[r2SCAN+rVV10] pristine (001) facet of C54-type TiSi2, Mo atom (in Cl3Mo; bonded to 3 Cl, and to 2 Si and 2 Ti of the surface) of reacted MoCl5 (split into Cl3Mo (on Si and Ti) and 2 × Cl (on Ti)), θ = 0.64 nm⁻² (remark: the thin slab distorts; the surface is metastable, as it has a lower form; may be in another magnetic state; other products may be lower): shortest Mo–Cl bond = 2.35 angstrom, d_max(Mo–Cl) = 2.45 angstrom, shortest Mo(adsorbate)–Si(surface) bond length = 2.38 angstrom, maximum bond length r_max(Mo–Si_surf) = 2.52 angstrom, shortest Mo(adsorbate)–Ti(surface) bond length = 3.04 angstrom, maximum bond length r_max(Mo–Ti_surf) = 3.08 angstrom